{"compound": "cadmium tin arsenide", "space_group": "P-4m2", "method": "GGA-PBEsol", "lowest optical phonon at the zone centre (negative if imaginary) [cm⁻¹]": 42.34, "mean lattice thermal conductivity at 300 K [W/(m K)]": 8.541, "lattice thermal conductivity across the c axis at 300 K [W/(m K)]": 9.022, "lattice thermal conductivity along the c axis at 300 K [W/(m K)]": 7.579, "mean lattice thermal conductivity at 300 K with a single isotope of each element [W/(m K)]": 8.753, "expt.": "CdSnAs2 (I-42d): thermal conductivity = 4 W/(m K) (298 K); CdSnAs2 (chalcopyrite, I-42d): thermal conductivity = 4 W/(m K) (300 K)"}
{"compound": "Ta2HfB6", "space_group": "P6/mmm", "system": "on the lattice of Ta2NbB6", "method": "r²SCAN", "computed band gap [eV]": 0.0}